Computed values

compound, space group, case, method, volume [Å³ per atom]
SrAlSiH, "P3m1, no. 156", -, r2SCAN+rVV10, 18.9
cubic Laves phase LaAl2, Fd-3m, at 6 GPa, r²SCAN, 20.8